DFT results

Within hybrid DFT (HSE06), C$_{10}$H$_8$Br$_2$F$_2$N$_2$Pd in P$\bar{1}$, #2 (under 0.5 GPa pressure) (remark: doubtful) is found to have a hole mass (harmonic mean over directions) of 1.969 m_e.

La$_2$Ba$_2$O$_5$ in P2$_1$/c, #14 (biaxial ε$_∥$ = +0.75%, (001) plane) was studied in DFT (r2SCAN) (remark: doubtful), where its hole mass (harmonic mean over directions) equals 4.081 m_e.

C4H9N5 in C2/c (-0.5% biaxial strain in the (001) plane) was studied in DFT (r2SCAN) (remark: doubtful), where its hole mass (harmonic mean over directions) equals 4.096 m_e.

Within DFT (PBEsol), BiAs$_3$Se$_6$ in P2$_1$/m, #11 is found to have a hole mass (harmonic mean over directions) of 0.503 m_e.

C$_{14}$H$_8$O$_2$ in P2$_1$/c, #14 was studied in rVV10 (remark: doubtful), where its hole mass (harmonic mean over directions) equals 5.853 m_e.

Within r2SCAN+rVV10, Pt$_3$NiO$_8$ in P$\bar{3}$m1, #164 (biaxial ε$_∥$ = +0.75%, (0001) plane) is found to have a hole mass (harmonic mean over directions) of 2.385 m_e, an energy relative to the unstrained cell of 1.595 meV/atom and a mean in-plane stress, positive in tension of 3.218 GPa.

Within DFT (r2SCAN), Zr$_2$BiScBa$_2$O$_9$ in Cmmm, #65 (remark: doubtful) is found to have a hole mass (harmonic mean over directions) of 1.724 m_e.

2H-NiSrO$_3$ (under 6 GPa pressure) was studied in vdW-DF, where its hole mass (harmonic mean over directions) equals 3.500 m_e.

Within MS2, half-Heusler TiPtGe in F-43m (-1.2% biaxial strain in the (110) plane) is found to have a hole mass (harmonic mean over directions) of 0.684 m_e, an energy relative to the unstrained cell of 4.464 meV/atom and a mean in-plane stress, positive in tension of -3.640 GPa.

Within r2SCAN+rVV10, C16H12N2O8PtS4 in P-1 (at 2 GPa) (remark: doubtful) is found to have a hole mass (harmonic mean over directions) of 9.266 m_e.

CuKRb$_2$Cs$_2$As$_2$ in R$\bar{3}$m, #166 was studied in DFT (PBEsol), where its hole mass (harmonic mean over directions) equals 1.338 m_e.

Zr$_2$La$_2$O$_7$ in C2/m, #12 was studied in DFT (r2SCAN) (remark: doubtful), where its hole mass (harmonic mean over directions) equals 1.679 m_e.

Within DFT (PBEsol), TiO2 in P63/mmc (remark: doubtful) is found to have a hole mass (harmonic mean over directions) of 1.412 m_e. In the lab, TiO2 (anatase, I41/amd) shows a hole mass of 0.8 m_e (298 K).

ordered KAlS$_{1.5}$Te$_{0.5}$ in C2, #5 (constrained to the Ag$_2$Al$_2$S$_3$Te lattice) was studied in PBEsol+D3(BJ), where its hole mass (harmonic mean over directions) equals 0.872 m_e.

Within HSEsol, C$_4$H$_8$N$_{10}$O$_8$ in P$\bar{1}$, #2 (remark: doubtful) is found to have a hole mass (harmonic mean over directions) of 6.440 m_e.

Be2Zn3S3Te2 in R3m was studied in DFT (PBEsol), where its hole mass (harmonic mean over directions) equals 0.285 m_e.